## triclinic In4GaAlP2As4 [No. 1]
PBEsol results
ΔEf: -0.25 eV atom⁻¹